Computed values

With LAK on r2SCAN geometries, we obtain for an O atom (bonded to 2 Ga and 1 Zn at 1.83 to 1.91 Å) in amorphous InGaZnO4 (defect-free, quenched sample 6) (remark: such values missed their lab check; a learned potential made the glass) a quadrupole coupling C_Q of ¹⁷O of 5.05 MHz.